Calculations on V adatom on free-standing graphene with a H-passivated six-atom pore (one ring missing), one H on each of the 6 rim atoms with HSE06+rVV10 on r²SCAN+rVV10 geometries (remark: the same calculation in r2SCAN+rVV10 missed its lab check) yield a binding energy (at its deepest site, against the free atom, positive if bound) of 1.32 eV, an energy relative to the free atom (at the transition state for passing through) of 0.16 eV, an energy relative to an adatom on the pristine sheet (at its deepest site) of -0.56 eV and an energy relative to an adatom on the pristine sheet (at the transition state for passing through) of 0.92 eV.
Calculations on one Al atom on a free-standing trigonal-prismatic (1H) MoS2 monolayer missing one S atom from its upper face with r²SCAN+rVV10 (remark: this method missed its lab check) yield a binding energy (at its deepest site, against the free atom, positive if bound) of 2.97 eV, an energy relative to the free atom (at the transition state for passing through) of 1.20 eV, an energy relative to bulk Al (at its deepest site) of 0.77 eV, an energy relative to bulk Al (at the transition state for passing through) of 4.94 eV, an energy relative to an adatom on the pristine sheet (at its deepest site) of -1.39 eV and an energy relative to an adatom on the pristine sheet (at the transition state for passing through) of 2.78 eV.